Calculated properties

| Compound | Space group | Case | Method | Result |
|---|---|---|---|---|
| rhombohedral WMoC | R3m | (11-20) facet, film 4.5 angstroms in thickness | GGA-PBE | workfunction 4.0 eV |
| monoclinic ordered NiGe0.5Si0.5 | P21/m | - | PET-OMat-S (machine-learned potential) | bulk modulus B 146 GPa |
| rhombohedral Ag2HfWS6 | R3 | Li(i)^{×} defect, supercell size: 30 atoms, reference: pure elements | GGA-PBE | defect formation enthalpy ΔHf -1.8 eV |
| WVSe3S | - | atomically thin sheet | r²SCAN | ΔEf -0.7 eV per atom |